DFT results

* Au9Sn2W (No. 146), dopants far apart: GGA-PBEsol (remark: doubtful) pair interaction energy (negative = attractive) -0.543 eV
* AgAl2Cu2 (No. 127), (100) surface, 3.6 Å thick: PET-MAD-S 1.6 (machine-learned potential) γ_surf 1.1 J/m²
* As2BaCdSr (No. 36), (100) surface, 9.0 Å thick: TM ionization potential (IP) 3.7 eV
* Ta5Mo (P4/mmm): EAM (force field) average volume per atom 18 Å^3/atom
* Ca3Pd2Ag (P4/mmm), (110) surface, 7.5 Å film: HISS workfunction 3.1 eV
* As7Ga6In (No. 44), Ge-on-Ga substitution (Ge(Ga)) (site 2 of 3), site fraction 1/12: HSE (remark: doubtful: it includes the strain energy of another functional's geometry) energy of substitution 1.8 eV
* AgAl6 (No. 166), (11-20) surface, 5.7 Å thick: HSE (remark: doubtful: it includes the strain energy of another functional's geometry) γ_surf 0.9 J/m²
* NiRh2Sn (No. 225), Fe-on-Ni substitution (Fe(Ni)), site fraction 1/8: r²SCAN maximum spin magnetic moment on a single atom 3.485 Bohr magnetons
* PdPtSe2Te2 (No. 7), neutral Pt vacancy defect (Vac(Pt)), 24-atom simulation cell, with respect to the elemental phases: GGA-PBEsol (remark: doubtful) E_f 0.8 eV
* AlAsGaInP2 (No. 5): HSE average volume per atom 23 Å^3/atom
* GeMoPt2Si2 (No. 26), (010) surface, 9.3 Å thick: r2SCAN+D3(BJ)-ATM+SOC DOS within ~0.2 eV of EF 0.472 states/eV per atom
* Co4Cu (No. 166), (10-11) surface, 4.2 Å thick: r²SCAN γ_surf 2.4 J/m²